Computed values

HSE06 on r2SCAN geometries gives an O atom (bonded to 1 In and 2 Ga; 3.80 Å from the defect) at interstitial H (charge -1; as H on metal; nearest metals Zn at 1.8 Å, In at 1.9 Å, Ga at 2.6 Å, Zn at 2.7 Å and Ga at 3.4 Å) in amorphous InGaZnO4 with a low mass density of 5.53 g cm⁻³ (remark: such values missed their lab check; a learned potential made the glass; usually not the lowest form at this charge) a nuclear quadrupole coupling constant C_Q of ¹⁷O of 4.89 MHz.